GGA-PBE predicts that monoclinic ordered AlP₀.₈₇₅As₀.₁₂₅ (Cm) has a volume of 21 Å^3/atom.

rSCAN predicts that HfTaPtZn (P4mm) has an electronic density of states near the Fermi level (within about 0.2 eV) of 0.817 states/eV per atom and a Fermi velocity averaged over the Fermi surface of 4.088 10⁵ m/s.

GGA-PBE predicts that trigonal ordered In₀.₅Al₀.₅N (P3m1) (+1% [0001] uniaxial strain) has an average transverse strain of -0.235 %.

GGA-PBE gives face-centered cubic Pd a transverse sound velocity vt of the polycrystalline aggregate of 2.000 km s⁻¹ and an elastic Debye temperature θD of 269.9 K. In experiments on Pd (Fm-3m), the transverse speed of sound is 1932 m/s (polycrystal, 293 K) and the Debye temperature is 274 K (low-temperature value).